Computed values

Compound & Space group & System & Method & Remark & Result \\
\hline
Ca1 Cu2 Pt3 & P6/mmm & with the lattice vectors of BaPt$_{3}$Cu$_{2}$ & WC+SOC & doubtful & near-Fermi-level density of states (DOS, window half-width ≈ 0.2 eV) 0.651 states/eV per atom \\
Al1 Au2 & P6$_{3}$/mmc & - & PBEsol & - & near-Fermi-level density of states (DOS, window half-width ≈ 0.2 eV) 0.293 states/eV per atom \\
Cd1 Ni1 Pt1 Zn1 & I-4m2 & - & AM05 & - & near-Fermi-level density of states (DOS, window half-width ≈ 0.2 eV) 0.331 states/eV per atom; Fermi velocity averaged over the Fermi surface 7.816 10⁵ m/s \\
Ge1 Sc1 Se3 & Cmc2$_{1}$ & (010) plane strained biaxially by +1%, remaining dimensions unchanged & OFR2 & - & near-Fermi-level density of states (DOS, window half-width ≈ 0.2 eV) 0.266 states/eV per atom \\
Au2 Ca1 Mg1 & P4/mmm & - & HISS & - & near-Fermi-level density of states (DOS, window half-width ≈ 0.2 eV) 0.335 states/eV per atom; Fermi velocity averaged over the Fermi surface 9.285 10⁵ m/s; G$_{VRH}$ 25.48 GPa; VRH Young's modulus 67.30 GPa; stiffness matrix element C11 77.67 GPa; stiffness matrix element C12 55.14 GPa \\
ordered Pd$_{4}$Te$_{0.5}$S$_{0.5}$ & P-4 & (001) plane strained biaxially by -2.4%, remaining dimensions unchanged & HSE06 & - & near-Fermi-level density of states (DOS, window half-width ≈ 0.2 eV) 0.324 states/eV per atom; strain energy 19.39 meV per atom; ⟨σ$_{∥}$⟩ (tension positive) -8.790 GPa \\
Ag2 Al2 Ga1 & P-3m1 & with the lattice vectors of Pd$_{2}$GaAl$_{2}$ & r²SCAN & - & near-Fermi-level density of states (DOS, window half-width ≈ 0.2 eV) 0.264 states/eV per atom; isotropically averaged Drude plasma energy 6.612 eV; ħω_p,ab 7.066 eV; c-axis Drude plasma frequency 5.594 eV; direction-averaged ρλ 12.47 10⁻¹⁶ Ω m²; in-plane ρλ product 11.14 10⁻¹⁶ Ω m² \\
Ce1 Ga6 Ir2 La1 & Amm2 & (001) in-plane biaxial strain of +2% & r²SCAN & - & near-Fermi-level density of states (DOS, window half-width ≈ 0.2 eV) 0.925 states/eV per atom; strain energy 4.300 meV per atom; ⟨σ$_{∥}$⟩ (tension positive) 1.687 GPa \\
As1 C2 P1 Ti4 & P-6m2 & - & r²SCAN & - & near-Fermi-level density of states (DOS, window half-width ≈ 0.2 eV) 0.615 states/eV per atom \\
Cr1 Mo3 Ta1 Zr1 & R3m & with the lattice vectors of HfZrCrMo$_{3}$ & r²SCAN & doubtful: the average over energy may be far from the value at the Fermi level itself, and can even change the other way & near-Fermi-level density of states (DOS, window half-width ≈ 0.2 eV) 0.585 states/eV per atom \\
scandium monoselenide (ScSe) & P6$_{3}$/mmc & - & LDA (VWN) & - & near-Fermi-level density of states (DOS, window half-width ≈ 0.2 eV) 0.486 states/eV per atom \\
Au1 Ga2 La1 & R-3m & (0001) in-plane biaxial strain of -1.5% & HSE06 & - & near-Fermi-level density of states (DOS, window half-width ≈ 0.2 eV) 0.384 states/eV per atom; Fermi velocity averaged over the Fermi surface 7.059 10⁵ m/s; strain energy 6.139 meV per atom; ⟨σ$_{∥}$⟩ (tension positive) -2.958 GPa \\
Co2PdSn4 & R-3m & +0.75% biaxial strain in the (0001) plane & HSE03 & - & near-Fermi-level density of states (DOS, window half-width ≈ 0.2 eV) 0.443 states/eV per atom; strain energy 1.305 meV per atom; ⟨σ$_{∥}$⟩ (tension positive) 1.412 GPa \\
orthorhombic Cu2GeSe3 & Imm2 & -0.5% biaxial strain in the (010) plane & r²SCAN+SOC & - & near-Fermi-level density of states (DOS, window half-width ≈ 0.2 eV) 0.119 states/eV per atom \\
ruthenium monoaluminide (RuAl) & I4$_{1}$/amd & - & r²SCAN & - & near-Fermi-level density of states (DOS, window half-width ≈ 0.2 eV) 0.849 states/eV per atom; Fermi velocity averaged over the Fermi surface 3.419 10⁵ m/s; isotropically averaged Drude plasma energy 4.941 eV; ħω_p,ab 5.317 eV; c-axis Drude plasma frequency 4.087 eV; direction-averaged ρλ 9.027 10⁻¹⁶ Ω m² \\
Al1 Ni1 P1 & P6$_{3}$/mmc & with the lattice vectors of MgNiP & PBEsol & - & near-Fermi-level density of states (DOS, window half-width ≈ 0.2 eV) 0.516 states/eV per atom; maximum site-projected spin moment 0.000 Bohr magnetons \\